Simulation summary

With PBE+D3(BJ), we obtain for MgZnO2 [R3m] a calculated largest spacing between adjacent energy levels near the Fermi level of 1.639 eV and a calculated energy of the lowest unoccupied state relative to the highest occupied state of 1.639 eV. Experimentally, Mg0.5Zn0.5O (alloy) has a band gap of 4.5 eV (film, metastable solid solution). Calculations on InAlS3 [Cc] with PET-OMAD-S (machine-learned potential) yield a θD from the mean sound velocity of 259.8 K. With PBE, we obtain for B2 CoTi [No. 221] a cell parameter a of 2.981 Å, a ρ_calc of 6.696 g/cc, an average distance from each atom to its closest neighbor of 2.582 Å and a shortest interatomic contact of 2.582 Å. In experiments on it, a = 2.995 Å (CsCl type). Calculations on WMo3Cr4N8 [No. 164] with PBEsol (remark: doubtful) yield a volume of 8.9 Å³ per atom. With HSE06@PBE, we obtain for the (11-20) surface of InAlN2 [P3m1] (8.3 Å film) an E_vac − E_CBM of 4.03 eV. With PBE+D3, we obtain for the (11-20) surface of Al3PAs2 [P3m1] (7.9 Å film) (remark: doubtful: it includes the strain energy of another functional's geometry) a surface energy of 0.92 J m-2. With PBEsol, we obtain for TaZrC2 (110) [No. 123] (film 6.8 angstroms in thickness) an average distance from each atom to its closest neighbor of 2.217 Å, a separation of the film's two opposite outermost atomic planes of 4.632 Å and a shortest interatomic contact of 2.088 Å. Calculations on AuAgK4Sb2 [No. 12] with vdW-DF-C09 yield a formation energy per atom of -0.45 eV per atom. With LDA, we obtain for the point defect Br(Te) in Cu2Li2SeTe [No. 99] (1/4 substitution) a calculated energy of the lowest unoccupied state relative to the highest occupied state of 0.000 eV. Calculations on NiFeYSi2 [No. 119] with RPBE (remark: doubtful: it includes the strain energy of another functional's geometry) yield a formation energy per atom of -0.68 eV per atom. Calculations on ZnHgCdS3 [No. 44] with PET-OMAD-S+D3(BJ) (machine-learned potential) yield a formation energy per atom of -0.58 eV per atom. With PBE, we obtain for spinel zinc indate a calculated largest spacing between adjacent energy levels near the Fermi level of 1.362 eV and a calculated energy of the lowest unoccupied state relative to the highest occupied state of 1.362 eV. Calculations on the point defect As(S) (site 4 of 4) in CrKP2S7 [No. 5] (x_As = 7.14%) with r²SCAN yield a M_tot per cell of 5 μ_B and a largest local magnetic moment (spin contribution) of 2.709 μ_B. Calculations on a (111) film of LuGa3 (about 10 Å thick, with Tl for the outermost Ga) with PBE yield a DOS within ~0.2 eV of EF of 0.465 states/eV per atom. Calculations on the point defect Vac(O)× (3-fold site) in Zr2TiHfO8 [No. 121] (24-atom cell, μi = μi(pure element)) with r²SCAN yield a defect formation energy of 6.18 eV. Calculations on the point defect Mo(Ta) in 6H-Ta2Ba4O9 [No. 176] (1/4 substitution) with r²SCAN yield a M_tot per cell of 1 μ_B and a largest local magnetic moment (spin contribution) of 0.412 μ_B. With PBE+D3(BJ), we obtain for beta-SbO2 [C2/c] (remark: doubtful: it includes the strain energy of another functional's geometry) a formation energy per atom of -1.37 eV per atom. In the lab, Sb2O4 (cervantite, Pna21) shows a formation enthalpy of -907.5 kJ/mol (298.15 K). Calculations on Pt2GeSi (100) [No. 31] (film 5.5 angstroms in thickness) with PBE yield a surface energy of 1.22 J m-2. With PET-OMat-S (machine-learned potential), we obtain for TiHfSi2 (010) [No. 26] (film 15.3 angstroms in thickness) a surface energy of 2.24 J m-2. With PET-MAD-S 1.6 (machine-learned potential), we obtain for a neutral Se vacancy (site 3 of 3) in Pt2SSe3 [Pm] (24-atom cell, from the pure elements) (remark: doubtful: it includes the strain energy of another functional's geometry) a defect formation energy of 1.85 eV. With PBEsol, we obtain for a (10-10) slab of germanium telluride (GeTe) [No. 194] (film 14.7 angstroms in thickness) an average distance from each atom to its closest neighbor of 2.849 Å, a separation of the film's two opposite outermost atomic planes of 12.92 Å and a shortest interatomic contact of 2.813 Å. With revPBE, we obtain for a (10-11) thin film of nickel subsulfide (Ni3S2) (approximately 12 Å thick, with Ga on the outermost Ni sites) an electron work function of 4.05 eV. Calculations on the point defect Vac(As)× in gallium arsenide (GaAs) (32-atom supercell, As-rich conditions) with LDA yield a defect formation energy of 3.41 eV. With SCAN, we obtain for a nanosheet of 3R-molybdenum diselenide [No. 160] (2 layers thick) a calculated smallest valence-to-conduction band gap at the same k-point of 1.424 eV. When bulk MoSe2 (2H, P63/mmc) is measured, the smallest direct gap is 1.69 eV (single crystal, 77 K, A exciton series limit, E perpendicular to c, exciton absorption series). With PBE0@PBE, we obtain for Pb3S2Se (110) [No. 139] (film 6.0 angstroms in thickness) an ionization potential of 5.03 eV. Calculations on Ti4ZrN5 [No. 71] with optB88-vdW (remark: doubtful: it includes the strain energy of another functional's geometry) yield a formation energy per atom of -2.15 eV per atom. Calculations on the (001) surface of SnSi3 [Cmcm] (6.0 Å film, hydrogen-capped) with PBEsol yield an E_vac − E_CBM of 3.41 eV. Calculations on Zintl phase sodium thallide (001) (film 3.7 angstroms in thickness) with PBE yield an electron work function of 2.35 eV. Calculations on In2SbBi (11-20) [No. 160] (film 4.8 angstroms in thickness) with PW91 yield an ionization potential of 4.47 eV. Calculations on the (110) surface of Fe2CoPd [P4/mmm] (7.8 Å film) with PBE yield a net magnetization of 1.99 Bohr magnetons per atom. Calculations on Hg2As3I (001) [No. 15] (film 12.5 angstroms in thickness) with PBEsol (remark: doubtful: it includes the strain energy of another functional's geometry) yield a surface energy of 0.53 J m-2. Calculations on CrPdSb2 (10-10) [No. 164] (film 10.6 angstroms in thickness) with PBEsol yield a DOS within ~0.2 eV of EF of 0.559 states/eV per atom, a spin polarization near the Fermi level of 10.33 % and a largest local magnetic moment (spin contribution) of 3.034 μ_B.